Simulation summary

With transition-state theory on r²SCAN+rVV10, we obtain for the reaction Mo(MeCp)(CO)2(NO) → O* + C8H7MoNO2* (Mo(MeCp)(CO)2(NO) = dicarbonyl(methylcyclopentadienyl)(nitrosyl)molybdenum) at a full inhibitor layer of butanethiol (bound by BuSH → C4H9S* + ½ H2; 5.6 per nm²) on bare TiN(100) surface (1.78 nm² cell, gas at 10 Pa) (remark: not checked against measurements; a structure isn't fully relaxed; from a constrained structure, not a true saddle; the final products' energy is unknown; the inhibitors move aside, over an unknown barrier; the reference layer relaxed to a lower form; the top may be a constrained point on the way into the layer; with estimated vibrations) a log10 of the net rate per site in s⁻¹, ignoring competing reactions (150 °C) of -69.3, a log10 of the net rate per site in s⁻¹, ignoring competing reactions (250 °C) of -56.7 and a log10 of the net rate per site in s⁻¹, ignoring competing reactions (350 °C) of -48.2.